Formula & Symmetry & System & Method & Remark & Result \\
\hline
Ti3V2Ge3 & P6_3/mcm & (0001) face & DFT (PBEsol) & - & work function 3.90 eV \\
Ti9Se2(010)/TiSi2(001) [Fddd] & - & - & r²SCAN+rVV10 & - & work of separation 2.64 J/m2; shortest distance across the interface 2.51 Å; contact potential difference 0.392 eV \\
Ti2AlN(10-10)/WP2(010) & - & - & r²SCAN+rVV10 & - & work of separation 1.78 J/m2; shortest distance across the interface 2.37 Å; contact potential difference -0.967 eV \\
YSi(111)/VRh3(110) & - & - & r²SCAN+rVV10 & - & work of separation 4.10 J/m2; shortest distance across the interface 2.32 Å; contact potential difference -0.535 eV \\
Sb2Se3(100)/cubic La2O3(110) stack & - & - & r²SCAN+rVV10 with HSE06 band edges & - & valence band lineup (Sb2Se3 measured from La2O3) 1.61 eV; conduction band lineup (Sb2Se3 measured from La2O3) -1.96 eV \\
F-43m InP(110) on Pm-3m BaSnO3(110) & - & - & r²SCAN+rVV10 with HSE06 band edges & - & valence band lineup (InP measured from BaSnO3) 2.90 eV; conduction band lineup (InP measured from BaSnO3) 1.69 eV \\
I41/amd Sn(100) on Cmce BaSiN2(010) & - & - & r²SCAN+rVV10 with HSE06 band edges & this method failed a lab check: a barrier's change between two metals on one substrate & n-type Schottky barrier 3.67 eV; p-type Schottky barrier 0.466 eV \\
β-AlInxGa1−xO3 (x = 0.25)/β-(AlxGa1−x)2O3 (x = 0.375) heterojunction, strained to β-Ga2O3 (010) & - & - & a dielectric-dependent hybrid + SOC & - & conduction band lineup (β-Al0.75Ga1.25O3 measured from β-AlIn0.25Ga0.75O3) 0.142 eV; calculated Eg(β-AlIn0.25Ga0.75O3) 5.73 eV; calculated Eg(β-Al0.75Ga1.25O3) 5.78 eV \\
Ag(100)/ZrN(100) & - & - & r²SCAN+rVV10 & - & work of separation 1.60 J/m2; shortest distance across the interface 2.59 Å; contact potential difference 2.16 eV \\
GaS/MoSi2N4 bilayer & - & - & r²SCAN+rVV10 & - & binding energy between the layers 16.5 meV/Å²; d_interlayer 3.38 Å; interface dipole barrier 0.0751 eV \\
Ge/AlxGa1−xAs (x = 0.625) heterojunction, strained to Ge (110) & - & - & HSE06 + SOC & - & valence band lineup (Ge measured from Al0.625Ga0.375As) 0.996 eV; calculated Eg(Ge) 0.716 eV; calculated Eg(Al0.625Ga0.375As) 1.95 eV \\
La8PtGe5 & I-4 & - & r2SCAN meta-GGA & - & shear modulus 25 GPa; Young's modulus 65 GPa \\
SrHf0.5Ge0.5O3/KNb0.75Sb0.25O3 on KNb0.75Sb0.25O3(001) & - & - & a dielectric-dependent hybrid + SOC & - & valence band lineup (SrHf0.5Ge0.5O3 measured from KNb0.75Sb0.25O3) -0.0701 eV; calculated Eg(SrHf0.5Ge0.5O3) 6.97 eV; calculated Eg(KNb0.75Sb0.25O3) 3.20 eV \\
Ga2AsP(100) [zincblende (110)]/SnO2(110) & - & - & r²SCAN+rVV10 & - & work of separation 1.50 J/m2; shortest distance across the interface 1.67 Å; potential step due to the interface dipole -1.01 eV \\
Fm-3m LaN(100) on F-43m GaP(110) & - & - & r²SCAN+rVV10 & - & work of separation 0.966 J/m2; shortest distance across the interface 1.99 Å; potential step due to the interface dipole -2.29 eV \\
KPrO2(0001)/Bi2Te3(0001) & - & - & r²SCAN+rVV10 & - & work of separation 0.264 J/m2; shortest distance across the interface 3.57 Å; potential step due to the interface dipole -2.16 eV \\